{"formula": "substrate-free (100) film of beta-Ga2O3 (C2/m) made up of 6 cationic layers", "case": "Sc-doped, 1 Sc for Ga per 35 Å² cell, dopants in the second cation plane, bare, 2 × 1 lateral supercell, indexing cell 12.2 × 3.0 × 5.8 Å", "xc": "PBEsol on r²SCAN+rVV10 geometries", "remark": "the same calculation in r2SCAN+rVV10 missed its lab check", "E_seg relative to the middle of the film (negative means favorable) [eV per Sc]": -0.058}
{"formula": "a free-standing (101) film of 6 cation layers cut from tetragonal (P42/nmc) ZrO2", "case": "indexed on a 3.6 × 3.6 × 5.2 Å cell, bare, doped with 2 Sc for Zr and 1 O vacancy per 45 Å² cell, dopants in the outermost cation layer", "xc": "PBEsol on r²SCAN+rVV10 geometries", "remark": "the same calculation in r2SCAN+rVV10 missed its lab check; the doped film is only metastable with the dopants in the middle; includes a rearrangement of a face with the dopants in the middle", "E_seg relative to the middle of the film (negative means favorable) [eV per Sc]": -0.466}